Calculated properties

LaGdO₂S in P3m1, No. 156, substitutional fluorine impurity at the oxygen site (FO) (next to 3 Gd and 1 La), F doping level: 16.7% | DFT (PBE) | lattice parameter a 4.004 Å | cell length c 6.803 Å | average bond length at the dopant site (4 nearest neighbors) 2.512 Å | volumetric strain based on volume per atom 1.437 %